DFT results

Pd<sub>2</sub>Al<sub>3</sub> in P-3m1, No. 164, (01-12) cleavage, D513, separation between layers spaced 1.93 Å, each face exposing Pd and Al
functional: r2SCAN meta-GGA
remark: the indices depend on the axes' setting, which may be turned 180° about c from the usual one
unrelaxed separation energy at an opening displacement of 0.15 Å: 0.095 J/m^2
unrelaxed separation energy at an opening displacement of 0.3 Å: 0.326 J/m^2
unrelaxed separation energy at an opening displacement of 0.45 Å: 0.630 J/m^2
unrelaxed separation energy at an opening displacement of 0.6 Å: 0.962 J/m^2
unrelaxed separation energy at an opening displacement of 0.8 Å: 1.400 J/m^2
unrelaxed separation energy at an opening displacement of 1.05 Å: 1.890 J/m^2